DFT results

Formula, Space group, Method, B0 [GPa]
cesium potassium sodium phosphide CsKNaP, "P-3m1, no. 164", DFT-PBEsol, 10
intermetallic MgAgBi, "F-43m, no. 216", DFT-PBEsol, 59
strontium rhodium germanide SrRhGe3, "I4mm, no. 107", PET-OMat-S (machine-learned potential), 78
intermetallic Mo3Co5, "Cmmm, no. 65", PET-OMat-S (machine-learned potential), 235
PbBa4At4, "C2/m, no. 12", PET-MAD-S 1.6 (machine-learned potential), 10
yttrium carbide Y3C, "Immm, no. 71", PET-OMAD-S (machine-learned potential), 52
intermetallic CaMg2Cu2, "C2/m, no. 12", DFT-PBEsol, 47
Hf6CN5, "Cmmm, no. 65", PET-MAD-S 1.6 (machine-learned potential), 238
hafnium niobium nitride Hf4NbN5, "I4/m, no. 87", SevenNet-l3i5 (machine-learned potential), 280
intermetallic Ni2Co5CuAl8, "Amm2, no. 38", MACE-MPA-0 (machine-learned potential), 175
intermetallic Ta3NbNi8Cu4, "Fmm2, no. 42", PET-OMat-S (machine-learned potential), 201
Sn3Mg4GeN8, "P1, no. 1", PET-OMAD-S (machine-learned potential), 132